Simulation summary

## Ni2CoAl3 (P3m1)
r2SCAN+rVV10 results
N(E) within ~0.2 eV of EF: 0.605 states/eV per atom
spin polarization near the Fermi level: -34.21 %
maximum spin magnetic moment on a single atom: 1.700 μ_B